Calculated properties

compound	symmetry	case	functional	remark	electron effective mass [m_0]
Al1 B1 Ba1 F2 O3	P63/m	P = 4 GPa	LMBJ	-	1.19
Ca1 Ge2 O7 Ti1	C2	-	r2SCAN	doubtful	2.84
SeS	P1	at 1.5 GPa	r2SCAN+D3(BJ)	doubtful	1.01
Ca1 Ge1 O8 Se2	R-3m	-	r2SCAN	-	0.47
B6 P5 Sb1	Cm	-	GFN1-xTB (tight binding)	doubtful	0.49
Ga1 Sb1 Se1	Cm	-	HSE06	doubtful	0.54
N10 Ta3 V3	Amm2	+1% biaxial (001) strain at constant perpendicular cell length	TM	doubtful	0.72
O2 Te1 Y2	I4/mmm	(110)-plane biaxial strain: +2%	optB88-vdW	doubtful	1.89
Al6Ge5	R-3c	-	vdW-DF-cx	-	0.20
Ag3PS4	Pmn21	-2.4% uniaxial strain along [010]	PBEsol+D3	-	0.22
Ca5 Ni2 S12 Sr3	R32	(11-20)-plane biaxial strain: -1.6%	r2SCAN	-	0.56
Ac2 H2 Se1 Te1	P-3m1	-	TASK	-	0.34